Computed values

La3LuLi4O4 (I4mm, #107), lattice fixed to that of La3LuAg4O4
functional: optPBE-vdW
density of states within about 0.4 eV of the Fermi energy: 0.471 states/eV per atom

Sc4Bi3SbSe4 (I4mm, #107)
functional: r2SCAN
density of states within about 0.4 eV of the Fermi energy: 0.471 states/eV per atom
maximum zone-centre vibrational frequency of the computational cell: 231.3 cm-1
mixing energy relative to ScSbSe and ScBiSe in the P4/nmm structure: 2.240 meV/atom

Hf3Ta2NbC6 (P-3m1)
functional: PBEsol
density of states within about 0.4 eV of the Fermi energy: 0.275 states/eV per atom
isotropic shear modulus μ (Hill approximation): 215.2 GPa
Young's modulus (Voigt–Reuss–Hill average): 518.8 GPa
c11: 570.9 GPa
c12: 139.4 GPa
c13: 170.3 GPa

Zr3TiZn2N2 (Pm)
functional: r2SCAN+rVV10
density of states within about 0.4 eV of the Fermi energy: 0.427 states/eV per atom
mixing energy relative to Ti2ZnN and Zr2ZnN in the R-3m structure: 10.96 meV/atom

LaAuAl (Imm2, #44)
functional: optB88-vdW
density of states within about 0.4 eV of the Fermi energy: 0.657 states/eV per atom

La2SnGe (Pm, #6)
functional: LAK
density of states within about 0.4 eV of the Fermi energy: 0.678 states/eV per atom

GeP2 (Pa-3, #205), at p = 16 GPa
functional: vdW-DF3-opt2
density of states within about 0.4 eV of the Fermi energy: 0.189 states/eV per atom

Cr2MoRu (R-3m, #166)
functional: WC
density of states within about 0.4 eV of the Fermi energy: 1.567 states/eV per atom

Sn3Ge11 (R3m, #160)
functional: SOGGA
density of states within about 0.4 eV of the Fermi energy: 0.084 states/eV per atom

BaMgPt2In (F222, #22)
functional: r2SCAN
density of states within about 0.4 eV of the Fermi energy: 0.467 states/eV per atom

HfTaNb7 (Cm, #8)
functional: PBEsol
density of states within about 0.4 eV of the Fermi energy: 1.385 states/eV per atom
maximum zone-centre vibrational frequency of the computational cell: 193.3 cm-1
mixing energy relative to Ta2Nb7 and Hf2Nb7 in the C2/m structure: 5.427 meV/atom

ZnAu (R-3m), 4 + 4 superlattice
functional: optB88-vdW
density of states within about 0.4 eV of the Fermi energy: 0.292 states/eV per atom

Nb3Te4 (P63/m)
functional: vdW-DF3-opt2
density of states within about 0.4 eV of the Fermi energy: 0.465 states/eV per atom

Fr2Li2ZnCuPo4 (C222, #21)
functional: mBEEF
density of states within about 0.4 eV of the Fermi energy: 0.435 states/eV per atom

LaScOTe2 (P4/nmm, #129)
functional: r2SCAN
remark: doubtful
density of states within about 0.4 eV of the Fermi energy: 0.236 states/eV per atom

V2Sn3S7Se3 (P3m1, #156)
functional: HSE06+D3(BJ)
density of states within about 0.4 eV of the Fermi energy: 0.081 states/eV per atom
spin polarization near EF: 84.87 %
maximum local spin moment: 1.245 Bohr magnetons

TiZn2Si (C2/m)
functional: HSE06
density of states within about 0.4 eV of the Fermi energy: 0.249 states/eV per atom

BaAg2GeSi (Fmm2)
functional: PBEsol
density of states within about 0.4 eV of the Fermi energy: 0.377 states/eV per atom
maximum zone-centre vibrational frequency of the computational cell: 291.2 cm-1

InHfIr2 (I4/mmm, #139)
functional: r2SCAN
density of states within about 0.4 eV of the Fermi energy: 0.223 states/eV per atom
maximum zone-centre vibrational frequency of the computational cell: 187.2 cm-1

V4FeW3 (Im-3m, #229)
functional: HSE06
density of states within about 0.4 eV of the Fermi energy: 0.397 states/eV per atom
maximum zone-centre vibrational frequency of the computational cell: 331.6 cm-1

CdHg3Bi4As4 (P3m1, #156)
functional: HSE06
density of states within about 0.4 eV of the Fermi energy: 0.253 states/eV per atom
mixing energy relative to HgBiAs and CdBiAs in the P3m1 structure: 6.236 meV/atom

Co3NiSi2 (P-4m2, #115)
functional: LDA
density of states within about 0.4 eV of the Fermi energy: 1.071 states/eV per atom

Zr8HfTiGa2 (I4/mmm, #139)
functional: PBEsol
density of states within about 0.4 eV of the Fermi energy: 1.165 states/eV per atom
maximum zone-centre vibrational frequency of the computational cell: 221.1 cm-1
mixing energy relative to Zr4TiGa and Zr4HfGa in the P4/mmm structure: 1.601 meV/atom

Hf2ZrGa3Al6 (Fmmm, #69)
functional: optB88-vdW
density of states within about 0.4 eV of the Fermi energy: 0.321 states/eV per atom

Ti2PtSi2 (C2/m, #12)
functional: vdW-DF-cx
density of states within about 0.4 eV of the Fermi energy: 0.678 states/eV per atom

Ta5Bi (Cmmm, #65)
functional: WC
density of states within about 0.4 eV of the Fermi energy: 0.745 states/eV per atom

V2SnWS8 (Pmm2, #25)
functional: LDA
density of states within about 0.4 eV of the Fermi energy: 0.550 states/eV per atom
spin polarization near EF: 6.48 %
maximum local spin moment: 0.726 Bohr magnetons

ZrNbAl3Ga (R3m, #160)
functional: PBEsol
density of states within about 0.4 eV of the Fermi energy: 0.401 states/eV per atom
isotropic shear modulus μ (Hill approximation): 93.66 GPa
Young's modulus (Voigt–Reuss–Hill average): 228.1 GPa
maximum zone-centre vibrational frequency of the computational cell: 501.0 cm-1
mixing energy relative to ZrNbAl4 and ZrNbGa4 in the F-43m structure: -26.11 meV/atom
polycrystalline Poisson's ratio ν (Hill average): 0.218

SrCu3S2O2 (Amm2)
functional: r2SCAN
density of states within about 0.4 eV of the Fermi energy: 0.322 states/eV per atom
maximum zone-centre vibrational frequency of the computational cell: 432.4 cm-1

9R-BaRuO3 (R-3m), -2.4% uniaxial strain along [11-20]
functional: r2SCAN
remark: doubtful: the average over energy may be far from the value at the Fermi level itself, and can even change the other way
density of states within about 0.4 eV of the Fermi energy: 0.580 states/eV per atom

ZrGe (P21/m, #11)
functional: LDA
density of states within about 0.4 eV of the Fermi energy: 0.396 states/eV per atom

Ta4ZrNbW2Co4 (Amm2, #38), (001)-plane biaxial strain: +1.5%
functional: r2SCAN+SOC
density of states within about 0.4 eV of the Fermi energy: 0.864 states/eV per atom
strain-induced change in total energy: 6.166 meV/atom
average in-plane stress (tensile positive): 4.145 GPa